First-principles data

| formula | symmetry | system | functional | net magnetization [μB/atom] | measured |
|---|---|---|---|---|---|
| KFeO3 | R-3 | - | LAK | 0.00 | - |
| C10H12Br2CuN4O2 | P-1 | at 1 GPa | DFT (LDA) | 0.03 | - |
| Co2PtCu | P4mm | on the lattice of Co2NiCu | HISS | 0.98 | - |
| Mo6Co7 | R-3m | at 1.5 GPa | N12 | 0.13 | - |
| Co1 Nb2 | No. 164 | -3% biaxial strain in the (0001) plane | DFT (r2SCAN) | 0.41 | - |
| Ag2 Cr2 S6 Sn1 | No. 5 | - | DFT (PBEsol) | 0.55 | - |
| SrPbZrVO6 | F-43m | - | TPSS | 0.10 | - |
| CoPt7 | I4/mmm | -0.8% biaxial strain in the (001) plane | SOGGA | 0.43 | - |
| Mn1 O8 Sn2 Ta1 | No. 35 | - | HSE12 | 0.33 | - |
| Ni1 P1 S3 | No. 12 | - | DFT (LDA) | 0.00 | - |
| cubic perovskite TlNiF3 | - | +1% biaxial strain in the (110) plane | hybrid DFT (HSE06) | 0.00 | unstrained TlNiF3 (6H, P63/mmc): saturation moment per atom 0.084 μB (77 K) |
| Ga1 Ni1 Pt4 | No. 65 | spins alternating (110) planes | DFT (PBEsol) | 0.00 | - |